DFT results

r²SCAN gives a Ga atom (bonded to 4 O; 3.97 Å from the defect) at an O vacancy (charge 0; the missing O was bonded to 1 Ga and 2 Zn; nearest metals Ga at 1.4 Å, Zn at 1.6 Å, Zn at 2.4 Å, Zn at 3.2 Å and In at 3.5 Å) in amorphous InGaZnO4 of low density (5.24 g/cm³) (remark: not checked against measurements; a learned potential made the glass; with the core hole its sign may differ) an initial-state Ga 1s core-level shift (CLS) from the mean Ga binding energy in the defect-free film of -0.12 eV and an initial-state chemical shift of the Ga 1s XPS binding energy from the same atom's defect-free value of 0.05 eV.